Calculations on the (11-20) face of SnZrCu2 in P63/mmc with learned potential, on a structure that it relaxed and DFT didn't yield a H adsorption energy from a machine-learned potential (structure relaxed with the same potential) of -0.67 eV. Calculations on the (001) face of Rh2NdSb2 in P4/nmm with learned potential, on a structure that it relaxed and DFT didn't yield a H adsorption energy from a machine-learned potential (structure relaxed with the same potential) of -0.01 eV, an E_ads(CH3) from MLIP relaxation of 0.69 eV and an adsorption energy difference E_ads(H) − E_ads(CH3) from MLIP relaxations of -0.69 eV. With learned potential, on a structure that it relaxed and DFT didn't, we obtain for the (10-1) surface of Nb5Te2S2 in C2/m a H adsorption energy from a machine-learned potential (structure relaxed with the same potential) of 0.12 eV, a S adsorption energy from a machine-learned potential (structure relaxed with the same potential) of -0.47 eV and an adsorption energy of H relative to that of S from a machine-learned potential (structures relaxed with the same potential) of 0.59 eV. Calculations on the (131) face of NiErGe3 in Cmmm with learned potential, on a structure that it relaxed and DFT didn't yield a H adsorption energy from a machine-learned potential (structure relaxed with the same potential) of -0.18 eV, an E_ads(CH3) from MLIP relaxation of 0.47 eV and an adsorption energy difference E_ads(H) − E_ads(CH3) from MLIP relaxations of -0.64 eV. Calculations on the (010) face of NiGeTe in Pca21 with learned potential, on a structure that it relaxed and DFT didn't yield a H adsorption energy from a machine-learned potential (structure relaxed with the same potential) of 0.27 eV, an E_ads(CO) from MLIP relaxation of -0.37 eV and an adsorption energy difference E_ads(H) − E_ads(CO) from MLIP relaxations of 0.64 eV. Calculations on the (001) face of Pt3YB in P4mm with PET-MAD, on a structure that it relaxed and DFT didn't yield a H adsorption energy from a machine-learned potential (structure relaxed with the same potential) of -0.36 eV, an E_ads(CH3) from MLIP relaxation of 0.31 eV and an adsorption energy difference E_ads(H) − E_ads(CH3) from MLIP relaxations of -0.67 eV. Calculations on the (112) face of Ga2CoFe in I4/mmm with PET-MAD, on a structure that it relaxed and DFT didn't yield a H adsorption energy from a machine-learned potential (structure relaxed with the same potential) of -0.68 eV, a S adsorption energy from a machine-learned potential (structure relaxed with the same potential) of -1.90 eV and an adsorption energy of H relative to that of S from a machine-learned potential (structures relaxed with the same potential) of 1.22 eV. With PET-MAD, on a structure that it relaxed and DFT didn't, we obtain for the (110) face of BiPd2Pa in Fm-3m a H adsorption energy from a machine-learned potential (structure relaxed with the same potential) of -0.40 eV.